Simulation summary

TiFeBi2O6 (Pm, no. 6)
functional: r²SCAN+U
antiferromagnetic transition temperature: 6.4 K
mean-field ordering temperature: 12 K
Curie-Weiss temperature θ_CW: -10 K
magnon energy bandwidth: 1.6 meV
maximum magnon velocity: 1.0 km s⁻¹
slowest spin-wave velocity v_sw: 0.28 km s⁻¹

Fe4O3F5 (Pc, no. 7)
functional: r²SCAN+U
antiferromagnetic transition temperature: 337 K
mean-field ordering temperature: 684 K
Curie-Weiss temperature θ_CW: -697 K
magnon energy bandwidth: 87 meV
maximum magnon velocity: 22 km s⁻¹
slowest spin-wave velocity v_sw: 9.2 km s⁻¹